Calculated properties

[PET-OMAD-S (machine-learned potential)] SbV₃ in Cmcm: isotropic shear modulus μ (Hill approximation) = 67.30 GPa, VRH Young's modulus = 175.7 GPa, Poisson's ratio (Hill) = 0.305, polycrystalline longitudinal sound velocity = 5.574 km/s, S-wave velocity of the polycrystalline material = 2.952 km/s, θD from elastic constants = 400.5 K